- hexagonal lanthana [No. 164], titanium substituting for lanthanum, charge +2, spin 1/2, about Cs symmetry, nucleus: La with 7 O at 2.35 to 2.83 Å, 4.98 Å from the atom with the most spin, mean of 2 alike: DD-PBE0 on HSE06 geometries (remark: the isotropic part lacks core polarization) A_iso(¹³⁹La) 2.06 MHz, ¹³⁹La dipolar hyperfine term A_dip (A∥ = A_iso + 2A_dip) 0.67 MHz
- HfZrO4 [Pc], La on Zr's site next to Sr on Hf's site, polar orthorhombic phase, Hf and Zr in alternate (001) planes, charge 0, spin 1/2, about C1 symmetry, nucleus: La with 8 O at 2.20 to 2.91 Å, part of the defect, 4.7 Å from the atom with the most spin: DD-PBE0 on HSE06 geometries (remark: the defect's images may have set the spin's place; the isotropic part lacks core polarization) A_iso(¹³⁹La) 19.0 MHz, ¹³⁹La dipolar hyperfine term A_dip (A∥ = A_iso + 2A_dip) 12.6 MHz
- HfO2 [Pca21], La on Hf's site next to Si on Hf's site, charge 0, spin 1/2, about C1 symmetry, nucleus: La with 8 O at 2.32 to 2.90 Å, part of the defect, 4.54 Å from the atom with the most spin: DD-PBE0 on HSE06 geometries (remark: a lower, rearranged state exists; the electron may be partly the host's own; the isotropic part lacks core polarization) A_iso(¹³⁹La) 30.0 MHz, ¹³⁹La dipolar hyperfine term A_dip (A∥ = A_iso + 2A_dip) 9.48 MHz